Computed values

Calculations on an O atom (bonded to 1 In, 1 Ga and 2 Zn; 2.99 Å from the defect) at interstitial H (charge -1; as H on metal; nearest metals Ga at 1.6 Å, Zn at 2.0 Å, Ga at 2.6 Å, Zn at 3.1 Å and In at 3.2 Å) in low-density a-InGaZnO4 (ρ = 5.53 g/cm³) with HSE06 on r2SCAN geometries (remark: such values missed their lab check; a learned potential made the glass; usually not the lowest form at this charge; the sign means little, as η is near 1) yield a C_Q (e²qQ/h) of ¹⁷O of 3.42 MHz.